Computed values

Formula  Symmetry  System  Functional  Remark  Maximum zone-center phonon frequency (no LO-TO splitting) [cm⁻¹]
BaNiRhP2  I-4m2  -  hybrid DFT (HSE06)  without LO-TO splitting  368
Ca2HfSnO6  C2/m  same cell size and shape as Sr2HfSnO6  DFT (r2SCAN)  without LO-TO splitting  728